First-principles data

crystal, symmetry, theory, result
CuAg3Au4O8, Pm, rev-vdW-DF2, average distance from Ag to its 2 nearest neighbors 2.076 Å; average distance from Cu to its 2 nearest neighbors 1.841 Å
RbAgAu2Se2, C2/m, hybrid DFT (HSE06), average distance from Ag to its 2 nearest neighbors 2.540 Å; average distance from Au to its 2 nearest neighbors 2.446 Å
Cu3AgBi2O6, P2_1/c, DFT-PBEsol, average distance from Ag to its 2 nearest neighbors 2.078 Å; average distance from Cu to its 2 nearest neighbors 1.886 Å